First-principles data

[r2SCAN] monoclinic gallium sesquisulfide (Cc): vibrational Helmholtz free energy at 50 K = 42 meV/atom, vibrational Helmholtz free energy at 100 K = 39 meV/atom, vibrational Helmholtz free energy at 200 K = 24 meV/atom, vibrational Helmholtz free energy at 298 K = 0.0 meV/atom, vibrational Helmholtz free energy at 600 K = -116 meV/atom, vibrational Helmholtz free energy at 1000 K = -328 meV/atom
[HSE06 + SOC] CsRb2PdF5 (P4/mbm), n-type conduction (remark: The electrons are so heavy that they may hop rather than move in bands, which the calculation assumes): (S²σ/τ)_max at T = 300 K = 2.4 ×10¹⁰ W/(m K² s), (S²σ/τ)_max at T = 600 K = 1.3 ×10¹⁰ W/(m K² s), (S²σ/τ)_max at T = 900 K = 0.89 ×10¹⁰ W/(m K² s)
[PBEsol + SOC] Ti3W (Cmcm): phonon cutoff energy = 33 meV
[HSE06 + SOC] Hf2ZrNi4Bi2Sb2 (I-42m), n-type conduction: maximum power factor per unit relaxation time (PF/τ) for Seebeck magnitudes ≥ 100 μV/K at 300 K = 10 ×10¹⁰ W/(m K² s), maximum power factor per unit relaxation time (PF/τ) for Seebeck magnitudes ≥ 100 μV/K at 600 K = 35 ×10¹⁰ W/(m K² s)
[r2SCAN] Ho6WO12 (R-3), absolute temperature 300 K: 50% thermal conductivity accumulation frequency = 51 cm⁻¹, 90% thermal conductivity accumulation frequency = 145 cm⁻¹
[r2SCAN] NaBiO2 (C2/c): ω_max = 594 cm⁻¹, highest zone-centre LO frequency = 590 cm⁻¹, mean vibrational frequency = 238 cm⁻¹, θ_D (from mean phonon frequency) = 457 K, largest phonon band gap = 7 cm⁻¹, zero-point energy = 44.3 meV/atom
[r2SCAN] hafnium dodecaboride (Fm-3m): rms vibrational amplitude of hafnium along a single axis at T = 298 K = 0.080 Å, rms vibrational amplitude of boron along a single axis at T = 298 K = 0.064 Å
[r²SCAN+U] iron trifluoride (Fd-3m), absolute temperature 300 K: 50% thermal conductivity accumulation frequency = 59 cm⁻¹, 90% thermal conductivity accumulation frequency = 213 cm⁻¹
[r²SCAN+rVV10] ordered Sn0.5Ge0.5Te (R-3m): Ge–Te nearest-neighbor distance = 3.00 Å, Sn–Te nearest-neighbor distance = 3.14 Å
[r2SCAN] calcium thioaluminate (Pnma), absolute temperature 300 K: cubic anharmonic force as a percentage of the harmonic force at classical thermal displacements = 17, percent 4-phonon contribution to τ⁻¹ of heat-carrying phonons = 5, percent of lattice heat conduction due to interband phonon tunneling = 10
[r2SCAN] potassium pyrovanadate (C2/m) (remark: has imaginary modes): high-frequency dielectric constant = 2.78, index of refraction = 1.67, optical anisotropy Δn = 0.029, normal-incidence reflectance below the band gap = 0.063, α_el = 20.1 Å³ per formula unit, frequency of the highest polar LO mode = 954 cm⁻¹
[r2SCAN] Zr3O (P6322): rms vibrational amplitude of zirconium along a single axis at T = 0 K = 0.036 Å, rms vibrational amplitude of oxygen along a single axis at T = 0 K = 0.053 Å
[r2SCAN] Ba(XeF2)5(AsF6)2 (Fmmm): Fröhlich coupling constant α for electrons = 8.20, dimensionless Fröhlich hole–phonon coupling constant = 13.3, average longitudinal optical (LO) phonon energy = 24 meV
[HSE06 + SOC] thallium gallium diselenide (I4/mcm), n-type conduction: maximum power factor per unit relaxation time (PF/τ) for Seebeck magnitudes ≥ 100 μV/K at 300 K = 2.8 ×10¹⁰ W/(m K² s), maximum power factor per unit relaxation time (PF/τ) for Seebeck magnitudes ≥ 100 μV/K at 600 K = 9.7 ×10¹⁰ W/(m K² s)
[HSE06 + SOC] Ag4P2S7 (C2/c), n-type conduction: S (900 K, doping 1e+18 cm⁻³) = -657 μV/K, S (900 K, doping 1e+19 cm⁻³) = -460 μV/K, S (900 K, doping 1e+20 cm⁻³) = -266 μV/K, S (900 K, doping 1e+21 cm⁻³) = -99 μV/K
[HSE06 + SOC] 2H-CuAlO2 (P63/mmc), holes: (S²σ/τ)_max at T = 300 K = 50 ×10¹⁰ W/(m K² s), (S²σ/τ)_max at T = 600 K = 90 ×10¹⁰ W/(m K² s), (S²σ/τ)_max at T = 900 K = 110 ×10¹⁰ W/(m K² s)
[HSE06] K2Zn2Be2Si3O11 (Imma): high-frequency dielectric constant = 2.62, index of refraction = 1.62, optical anisotropy Δn = 0.014, normal-incidence reflectance below the band gap = 0.056, α_el = 20.3 Å³ per formula unit
[r²SCAN and HSE06] Sr3GdRhO6 (R-3c): high-frequency dielectric constant = 4.17, ε_ionic = 9.50, index of refraction = 2.04, optical anisotropy Δn = 0.178, normal-incidence reflectance below the band gap = 0.117, α_el = 19.4 Å³ per formula unit
[r²SCAN+rVV10 and r²SCAN] Bi3InSe6 (R3m): Fröhlich coupling constant α for electrons = 0.567, e⁻ polaron binding energy = 10 meV, electron polaron effective mass = 0.19 mₑ, dimensionless Fröhlich hole–phonon coupling constant = 1.02, hole-polaron binding energy E_b = 19 meV, m* (hole polaron) = 0.66 mₑ
[r2SCAN] TbIr3B2 (P6/mmm): superconducting transition temperature for μ* = 0.10 without 4f moments = 6.8 K, superconducting transition temperature for μ* = 0.16 without 4f moments = 4.5 K
[r2SCAN] Ga2AlCrSe6 (C2/c): average phonon frequency of the Ga atoms = 171 cm⁻¹, average phonon frequency of the Al atoms = 248 cm⁻¹, average phonon frequency of the Cr atoms = 216 cm⁻¹, average phonon frequency of the Se atoms = 150 cm⁻¹
[HSE06 + SOC] ScAlCO (R-3m), holes: S (600 K, doping 1e+18 cm⁻³) = 609 μV/K, S (600 K, doping 1e+19 cm⁻³) = 411 μV/K, S (600 K, doping 1e+20 cm⁻³) = 213 μV/K, S (600 K, doping 1e+21 cm⁻³) = 45 μV/K
[HSE06 + SOC] ordered Mg0.2Hg0.8Te (I-4m2), n-type conduction: S (300 K, doping 1e+18 cm⁻³) = -102 μV/K, S (300 K, doping 1e+19 cm⁻³) = -39 μV/K
[r²SCAN and r²SCAN+rVV10] Sb2O2(CO3) (Cm): high-frequency dielectric constant = 4.12, ε_ionic = 8.69, index of refraction = 2.03, optical anisotropy Δn = 0.167, normal-incidence reflectance below the band gap = 0.116, α_el = 13.7 Å³ per formula unit